First-principles data

## B20 nickel monosilicide in No. 198, (210) face, spin-restricted
r2SCAN meta-GGA results
WF: 4.83 eV
expt.: NiSi (Pnma): work function 4.82 eV

## orthorhombic iron ditelluride
r2SCAN meta-GGA results
calculated density: 8.12 g/cm³
signed distance to the hull of all other phases (positive above): 25 meV/atom
atomization energy per atom: 3.13 eV atom⁻¹
expt.: density 8.094 g/cm³ (frohbergite, X-ray), cohesive energy 3.02 eV per atom (atomization enthalpy at 298 K, from formation enthalpy)